Simulation summary

Task: estimate the transition-state theory on optB88-vdW//r2SCAN+rVV10 result for GeCl4 adsorbed on amorphous SiO2 film surface with an areal OH density of 4.1/nm² (lateral cell area: 1.45 nm²) (remark: not checked against measurements; one patch of a glass that a learned potential made; the reference surface relaxed to a lower form; the slab has a lower form).
Answer: Arrhenius activation energy of molecular desorption at 250 °C 0.70 eV, log10 of the molecular desorption rate constant in s⁻¹ at 150 °C 7.6, log10 of the molecular desorption rate constant in s⁻¹ at 250 °C 9.2, log10 of the molecular desorption rate constant in s⁻¹ at 350 °C 10.3 and log10 of the molecular desorption rate constant in s⁻¹ at 450 °C 11.0

Q: What does transition-state theory on r2SCAN+rVV10 give for MoO2Cl2 adsorbed on a full inhibitor layer of acetylacetone (enol) (bound by Hacac + NH2* → C5H7O2* + NH3; 3.4 per nm²), less one molecule per cell, on amorphous Si3N4 with 4.3 NH2 and 4.3 NH per nm² (1.16 nm² cell) (remark: not checked against measurements; one patch of a glass that a learned potential made; the slab has a lower form; with estimated vibrations)?
A: The Arrhenius activation energy of molecular desorption at 400 °C is 1.02 eV, the log10 of the pre-exponential factor for molecular desorption in s⁻¹ at 400 °C is 18.4, the log10 of the molecular desorption rate constant in s⁻¹ at 250 °C is 8.6, the log10 of the molecular desorption rate constant in s⁻¹ at 400 °C is 10.8 and the log10 of the molecular desorption rate constant in s⁻¹ at 550 °C is 12.2.

Q: What does transition-state theory on r2SCAN+rVV10 give for Hf(NO3)4 adsorbed on a full inhibitor layer of butanethiol (bound by BuSH → C4H9S* + ½ H2; 5.7 per nm²) on clean (0001) surface of ruthenium (lateral cell area: 1.57 nm²) (remark: not checked against measurements; the adsorbed precursor is ionized, so this holds only at about one per cell; with estimated vibrations)?
A: The Arrhenius activation energy of molecular desorption at 250 °C is 0.66 eV, the log10 of the pre-exponential factor for molecular desorption in s⁻¹ at 250 °C is 17.7, the log10 of the molecular desorption rate constant in s⁻¹ at 150 °C is 9.7, the log10 of the molecular desorption rate constant in s⁻¹ at 250 °C is 11.3 and the log10 of the molecular desorption rate constant in s⁻¹ at 350 °C is 12.3.

Task: estimate the transition-state theory on optB88-vdW//r2SCAN+rVV10 result for bis(ethylcyclopentadienyl)ruthenium adsorbed on a full inhibitor layer of aniline (bound by aniline + OH* → C6H6N* + H2O; 4.2 per nm²), less one molecule per cell, on amorphous HfO2 film surface with an areal OH density of 6.7/nm² (lateral cell area: 1.19 nm²) (remark: not checked against measurements; one patch of a glass that a learned potential made; with estimated vibrations).
Answer: Arrhenius activation energy of molecular desorption at 250 °C 0.88 eV, log10 of the molecular desorption rate constant in s⁻¹ at 150 °C 7.7, log10 of the molecular desorption rate constant in s⁻¹ at 250 °C 9.8 and log10 of the molecular desorption rate constant in s⁻¹ at 350 °C 11.1

Q: What does transition-state theory on ωB97M-V//r2SCAN+rVV10 give for Mo(CO)6 adsorbed on a full inhibitor layer of butyl(dimethylamino)dimethylsilane (bound by SiMe2(nBu)(NMe2) + H* → SiC6H15* + C2H7N; 2.7 per nm²), less one molecule per cell, on amorphous Al2O3 film surface with an areal OH density of 7.2/nm² (lateral cell area: 1.11 nm²) (remark: not checked against measurements; one patch of a glass that a learned potential made; the reference layer relaxed to a lower form; the slab has a lower form; with estimated vibrations)?
A: The Arrhenius activation energy of molecular desorption at 250 °C is 0.41 eV, the log10 of the molecular desorption rate constant in s⁻¹ at 150 °C is 11.6 and the log10 of the molecular desorption rate constant in s⁻¹ at 250 °C is 12.5.